DFT results

Crystal, Space group, System, Functional, Result
yttrium(III) iodide, R3̄, -, DFT-r2SCAN, high-frequency dielectric constant ε∞ (r2SCAN) 4.14
Na₂MgSb₂, P4/mbm, -, DFT-r2SCAN, mass per unit volume 3.72 g/cm^3; formation energy with respect to competing phases 116 meV/atom; cohesive energy of the solid 2.25 eV/atom; density of states at the Fermi level 0.09 per eV per atom
Ba₂Cu₃O₄Br₂, P4/mmm, -, r2SCAN+rVV10, mass per unit volume 4.95 g/cm^3; formation energy with respect to competing phases 53 meV/atom; cohesive energy of the solid 4.47 eV/atom; density of states at the Fermi level 0.11 per eV per atom
PbSn(BO₃)₂, P3̄1c, -, DFT-r2SCAN, enthalpy of formation -2.15 eV/atom
KScS2, R-3m, -, "HSE06, on r2SCAN+rVV10's cells", HSE06 Eg(ε∥ = +1%) − Eg(ε∥ = 0) 77 meV
AgSnF₆, P2₁/c, -, DFT-r2SCAN, mass per unit volume 5.01 g/cm^3; formation energy with respect to competing phases 67 meV/atom; cohesive energy of the solid 3.53 eV/atom
Ga₂SeS₂, Imm2, "gap: HSE06, wavelength: 589, thickness: 500", "an independent-particle absorption spectrum (r2SCAN+rVV10, shifted to HSE06's gap)", calculated offset of the absorption edge above Eg 0.54 eV; n at 589 nm 2.62; birefringence value (Δn) at λ = 589 nm 0.089
(NO₂)OsF₆, Cmmm, -, r2SCAN+rVV10, mass per unit volume 4.61 g/cm^3; formation energy with respect to competing phases -67 meV/atom; cohesive energy of the solid 3.93 eV/atom
YPtSi, Pnma, -, DFT-r2SCAN, enthalpy of formation -1.28 eV/atom
Pt₂GaI₇, I4₁, compare: mixture, DFT-PBE, PBE-optimized volume 43.36 Å³ per atom; PBE formation energy -0.243 eV/atom
FeTe, Cmme, -, r2SCAN+U+rVV10, net magnetization 0.00 μB per atom
Ba₂CrSbO₆, P6̄m2, -, r2SCAN+rVV10, atomic volume 13.9 Å³ per atom
TiVRhAl, F4̄3m, -, DFT-PBE, enthalpy of formation -0.59 eV/atom
Er₃Au₃Sb₄, I4̄3d, -, DFT-r2SCAN, high-frequency dielectric constant ε∞ (r2SCAN) 22.89
TaV₃B₈, P6/mmm, -, DFT-r2SCAN, net magnetization 0.00 μB per atom
Cs₂CrTiCl₆, C2/m, -, r2SCAN+U, mass per unit volume 3.32 g/cm^3